Simulation summary

Within PET-MAD-S 1.6 (machine-learned potential), a two-dimensional structure of Br<sub>5</sub>ClMg<sub>3</sub> is found to have an average two-dimensional elastic modulus E<sub>2D</sub> of 35.07 N/m. the (0 1 0) orthorhombic Ge<sub>2</sub>TaTi surface (Amm2, no. 38) (film 7.5 angstroms in thickness) was studied in r2SCAN meta-GGA, where its average DOS within approximately ±0.2 eV of the Fermi level equals 0.731 states/eV per atom.